[transition-state theory on RPBE//r2SCAN+rVV10] α-cristobalite SiO2(101) with 4.9 single silanols per nm², reaction O-Si(NMe2)3* + H2O → O-Si(NMe2)2(OH)* + HNMe2 (co-reactant's ligand exchange; following O-H* + Si(NMe2)4 → O-Si(NMe2)3* + HNMe2; the grafted Si is bonded to one O of the surface), 1.63 nm² cell (remark: r2SCAN+rVV10 missed its lab check on barriers): log10 of the first-order rate constant in s⁻¹ for barrier crossing from the adsorbed state at 300 °C = -0.4, log10 of the first-order rate constant in s⁻¹ for barrier crossing from the adsorbed state at 400 °C = 1.4